Calculated properties

MACE-MPA-0 (machine-learned potential) predicts that Pt3Pd5Si4 in P3m1, No. 156 has a B0 of 151 GPa.
DFT-PBEsol predicts that Cd3Hg3Zn2Se8 in Cmm2 has a formation energy from the elements of -0.4 eV/atom.
DFT-r2SCAN gives Ti2Nb3VN6 in Cm, No. 8 (remark: doubtful: it includes the strain energy of another functional's geometry) a formation energy from the elements of -1.4 eV/atom.
MS2 gives ordered PtGe0.5Si0.5 in Pmc21, No. 26 a density of states N(E) averaged over approximately EF ± 0.2 eV of 0.244 states/eV per atom.
DFT-PBE gives GaAlN2 in P3m1 (+3.6% biaxial strain in the (0001) plane) a volume of 12 Å³ per atom.
optB88-vdW gives ordered W0.25Mo0.75Te2 in Pmm2, No. 25 a harmonic average of the effective mass of holes over crystal directions of 1.304 m_e.
DFT-PBEsol gives ordered Sn0.125Si0.875 in Amm2, No. 38 (biaxial ε∥ = -2%, (001) plane) (remark: doubtful: differences from other cells or methods may come from unequal k-meshes, smearings or other settings; without LO-TO splitting) a highest-frequency Γ mode without LO–TO splitting of 498 cm⁻¹.
DFT-r2SCAN gives Ca4PBiO in I4mm, No. 107 a calculated lowest direct bandgap of 1.575 eV.
DFT-PBE predicts that PdPt3Ge4 in Pm, No. 6 has a density of states N(E) averaged over approximately EF ± 0.2 eV of 0.261 states/eV per atom.
DFT-r2SCAN predicts that LiTlCr4O9 in C2/m, No. 12 has a calculated lowest unoccupied minus highest occupied band energy on the Brillouin-zone sampling grid (can exceed the band gap, 0 if smaller than 0.1 eV) of 0.00 eV.
HSEsol predicts that a sheet of WSSe has a calculated lowest direct bandgap of 2.223 eV.
PET-MAD-S 1.6 (machine-learned potential) gives In5AlP2As4 in Pm, No. 6 (biaxial ε∥ = -2.4%, (001) plane) a volume of 26 Å³ per atom.
DFT-PBEsol gives WMo2Al in Ama2, No. 40 (uniaxial [001] strain of -1.2%) a calculated Eg of 0.0 eV.
DFT-PBE predicts that Cs2PbSnI6 in P4/m, No. 83 (biaxial ε∥ = -1.2%, (001) plane) has an effective mass of electrons of 0.13 m_e.
DFT-r2SCAN gives PdCoSi4 in R-3m, No. 166 (pressurized to 1.5 GPa) a volume of 14 Å³ per atom.
PET-OMAD-S+D3(BJ) (machine-learned potential) predicts that PbZrN2 in P3m1, No. 156 has a volume of 19 Å³ per atom.